Calculated properties

NiCuAl (space group Cmcm, no. 63) was studied in r2SCAN, where its ΔEf equals -0.4 eV per atom.
Within r2SCAN+rVV10 with HSE06 band edges, SnSe2(0001) (P-3m1) grown on TiO2(110) (P42/mnm) is found to have a barrier height for holes going from SnSe2 to TiO2 of 1.76 eV and a barrier height for electrons going from TiO2 to SnSe2 of -0.346 eV.
Within r2SCAN+rVV10, ZrMo2(100) (Fd-3m)/MgTe(11-20) (P63mc) (remark: this method failed a lab check: work of separation) is found to have an ideal work of separation of 1.98 J/m^2.
Within r2SCAN+rVV10, Fm-3m ScAs(100) on Pnma Sb2Se3(100) (remark: this method failed a lab check: work of separation) is found to have an ideal work of separation of 0.484 J/m^2.
Within a dielectric-dependent hybrid+SOC, a KTaO3/PbHfO3 heterostructure, (001) orientation, at the in-plane lattice constant of NdScO3 is found to have a barrier height for holes going from KTaO3 to PbHfO3 of -0.832 eV, a calculated Eg(KTaO3) of 3.72 eV and a calculated Eg(PbHfO3) of 3.10 eV.
YMnC2 (space group Cmcm) was studied in r2SCAN, where its shear modulus of elasticity equals 118 GPa and its E equals 289 GPa.
Mg2Sn(111) (Fm-3m) grown on Rb2PtCl6(111) (Fm-3m), coincidence cell 2 was studied in r2SCAN+rVV10 with HSE06 band edges, where its barrier height for holes going from Mg2Sn to Rb2PtCl6 equals 2.09 eV and its barrier height for electrons going from Rb2PtCl6 to Mg2Sn equals -0.882 eV.
Within r2SCAN+rVV10, P-1 Ca2V2O7(001) on P42/mnm GeO2(101) is found to have an ideal work of separation of 1.57 J/m^2, a shortest interatomic distance across the interface of 1.80 Å and an interfacial dipole energy of 0.421 eV.
SrPd5(0001) (P6/mmm)/SiGe(110) (F-43m) was studied in r2SCAN+rVV10, where its shortest interatomic distance across the interface equals 2.25 Å and its interfacial dipole energy equals -0.00914 eV.
Within r2SCAN+rVV10 with HSE06 band edges, RbErO2(10-11) (R-3m) grown on BaTiO3(110) (P4mm) (remark: 4f levels left out) is found to have a barrier height for holes going from RbErO2 to BaTiO3 of -0.548 eV and a barrier height for electrons going from BaTiO3 to RbErO2 of 1.26 eV.
Nb5Si3(101) (I4/mcm)/Cu2SnTe3(121) (Imm2) was studied in r2SCAN+rVV10, where its ideal work of separation equals 2.54 J/m^2, its shortest interatomic distance across the interface equals 2.60 Å and its contact potential difference V_CPD equals -1.17 eV.
Within r2SCAN with hybrid band edges, amorphous BO1.09N0.27 deposited on GaN (remark: a learned potential made the glass) is found to have a hole tunneling barrier of 0.941 eV.